Simulation summary

## a-InGaZnO$_{4}$ (low density, 5.53 g/cc), Ga atom (bonded to 4 O at 1.83 to 1.90 Å) (the higher in coupling of 2 such), defect-free, melt-quenched sample 5
r2SCAN results
remark: such values missed their lab check; a learned potential made the glass; the sign means little, as η is near 1
C_Q(⁷¹Ga): -10.1 MHz
EFG tensor asymmetry: 0.90